DFT-r2SCAN run on HfNO₂Y (#19) finished: calculated band gap = 3.61 eV
DFT-HSE06 run on Rb3OBr (Pm-3m) finished: calculated band gap = 1.58 eV
DFT-HSE06 run on RbCrO3F (Cc) finished: calculated band gap = 4.34 eV
evGW0 run on KN₇P₄ (#62) finished: calculated band gap = 6.51 eV
DFT-PBE run on zinc-blende BrCu finished: calculated band gap = 0.43 eV; vs expt.: band gap 3.08 eV (cubic (Td), single crystal, direct)
DFT-HSE06 run on Na2LiAlF6 (P21/c) finished: calculated band gap = 10.09 eV
DFT-r2SCAN run on Bi₄FeS₇ (#12) finished: calculated band gap = 0.66 eV
DFT-r2SCAN run on As₂FeIrMn₂ (#115) finished: calculated band gap = 0.00 eV